| Formula | Space group | System | Method | Remark | Density of states within about 0.2 eV of the Fermi level [states/eV per atom] |
|---|---|---|---|---|---|
| titanium (Ti) | - | (101̄0) slab, with a thickness of about 10 Å | DFT-PBEsol | - | 1.621 |
| rock-salt yttrium monosulfide(001) | - | 16.6 Å thick layer | PBE+SOC | - | 0.410 |
| Rb₂SbCl₆(111) | Fm3̄m, #225 | 11.7 Å thick layer | r²SCAN+rVV10 | - | 0.366 |
| Na₂Zn(101) | I4/mcm, #140 | 6.7 Å thick layer | DFT (r2SCAN) | doubtful | 0.500 |
| FeNiAs₄(112̄0) | R3̄m, #166 | 6.1 Å thick layer | RPBE | doubtful | 0.613 |
| Ni₂GeSi(010) | P2₁/m, #11 | 3.4 Å thick layer | DFT-PBE | - | 0.637 |
| NaCl-type yttrium bismuthide(110) | - | 8.8 Å thick layer | WC | - | 0.299 |
| LuTiN2 | P4/mmm | (110) surface, 6.7 Å film | DFT-PBE | doubtful | 0.210 |